Simulation summary

compound  symmetry  case  functional  remark  result
VNi5  Cmmm  +1.5% [001] uniaxial strain  r2SCAN meta-GGA  -  DOS near E_F (about ±0.2 eV) 1.039 states/eV per atom; strain energy 1.288 meV atom⁻¹; uniaxial stress (tension positive) 2.692 GPa
Th2CrSnN2As2  P-4m2  -  DFT (PBEsol)  -  DOS near E_F (about ±0.2 eV) 0.510 states/eV per atom; spin polarisation near the Fermi level -31.08 %; maximum site-projected spin moment 3.022 μ_B
MgTaPtAu  P4mm  -  HSE06 hybrid DFT  -  DOS near E_F (about ±0.2 eV) 0.373 states/eV per atom; average v_F 7.355 10⁵ m/s
Sr2ZrTaO6  Fm-3m  -1% uniaxial strain along [110]  DFT-LDA  -  DOS near E_F (about ±0.2 eV) 0.189 states/eV per atom
CrCo2PdN  P4/mmm  -  DFT-LDA  -  DOS near E_F (about ±0.2 eV) 1.411 states/eV per atom; spin polarisation near the Fermi level 3.12 %; maximum site-projected spin moment 0.965 μ_B
Mn2Li3Au3  Pmmm  -  DFT-LDA  not the ground state  DOS near E_F (about ±0.2 eV) 0.596 states/eV per atom; spin polarisation near the Fermi level -52.09 %; maximum site-projected spin moment 3.604 μ_B
Fe4CoPd2Ni  I4/mmm  under biaxial strain of -1.2% in the (001) plane  DFT-LDA  -  DOS near E_F (about ±0.2 eV) 0.983 states/eV per atom; spin polarisation near the Fermi level -20.22 %; maximum site-projected spin moment 2.543 μ_B; MAE (positive for easy axis) 0.047 meV atom⁻¹; magnetocrystalline anisotropy energy density (positive for an easy axis) 0.653 MJ/m³; orbital contribution to the magnetic moment of the most magnetic element 0.061 μ_B
Zr6FeGaSn  P-6  -2% biaxial strain in the (0001) plane  DFT (PBEsol)  -  DOS near E_F (about ±0.2 eV) 1.190 states/eV per atom; strain energy 7.517 meV atom⁻¹; mean in-plane stress σ_∥ (positive = tensile) -2.610 GPa